Ag5Ga [C2/m] by r2SCAN meta-GGA → resistivity at 300 K of a square wire 8 nm wide in r2SCAN, with any correction for spin-orbit coupling 18.4 μΩ cm, Drude lifetime of the electrons at 300 K in r2SCAN, with any correction for spin-orbit coupling 11.4 fs, phonon-limited resistivity at 77 K by Ziman's formula in r2SCAN, with any correction for spin-orbit coupling 1.52 μΩ cm, plasma energy in r2SCAN, with any correction for spin-orbit coupling 7.74 eV, rise of the phonon-limited resistivity with temperature at 300 K in r2SCAN, with any correction for spin-orbit coupling 0.343 % per K, ratio of the highest to the lowest resistivity by direction 1.22